Simulation summary

At the r²SCAN with HSE06's shift level, a-Ge<sub>0.13</sub>Si<sub>0.2</sub>Sb<sub>0.25</sub>Se<sub>0.42</sub> (remark: a learned potential made the glass) shows a refractive index (1550 nm) of 3.329. According to r²SCAN with HSE06's shift, a-Ge<sub>0.38</sub>Sb<sub>0.14</sub>Te<sub>0.48</sub> (remark: a learned potential made the glass) has a refractive index (1550 nm) of 5.098. At the r²SCAN with HSE06's shift level, a-Ge<sub>0.38</sub>Sb<sub>0.28</sub>Te<sub>0.34</sub> (remark: a learned potential made the glass) shows a refractive index (1550 nm) of 5.316. At the r²SCAN with HSE06's shift level, a-Ge<sub>0.05</sub>Si<sub>0.11</sub>Te<sub>0.23</sub>Se<sub>0.61</sub> (remark: a learned potential made the glass) shows a refractive index (1550 nm) of 2.793. According to r²SCAN with HSE06's shift, a-Ge<sub>0.34</sub>As<sub>0.32</sub>Te<sub>0.34</sub> (remark: a learned potential made the glass) has a refractive index (1550 nm) of 4.348. At the r²SCAN with HSE06's shift level, a-Ge<sub>0.22</sub>Te<sub>0.7</sub>Se<sub>0.08</sub> (remark: a learned potential made the glass) shows a refractive index (1550 nm) of 4.279. At the r²SCAN with HSE06's shift level, a-Sn<sub>0.15</sub>Ge<sub>0.19</sub>Te<sub>0.66</sub> (remark: a learned potential made the glass) shows a refractive index (1550 nm) of 4.731. At the r²SCAN with HSE06's shift level, amorphous Sb43Ge11Se25Te21 (remark: a learned potential made the glass) shows a refractive index (1550 nm) of 4.537.